First-principles data

HSE06 predicts that MgCd2Zn3Te6 (space group P3m1) has a formation energy per atom of -0.66 eV atom⁻¹.